Calculated properties

[r2SCAN+U] rhombohedral CrAuF6 [No. 148], at 600 K: κL along a = 3.6 W/(m K), κph ∥ b = 3.6 W/(m K), lattice thermal conductivity along [001] = 4.8 W/(m K)
[DFT (r2SCAN)] hexagonal ZnNa6S4 [No. 186], at 300 K: phonon thermal conductivity = 1.6 W/(m K), isotopically pure lattice thermal conductivity = 1.6 W/(m K), phonon thermal conductivity κph in grains of size 100 nm = 1.3 W/(m K), lattice thermal diffusivity = 0.87 mm²/s, CV per unit volume = 1.82 MJ/(m³ K), heat-capacity-weighted anharmonic phonon linewidth as a percentage of frequency = 3.5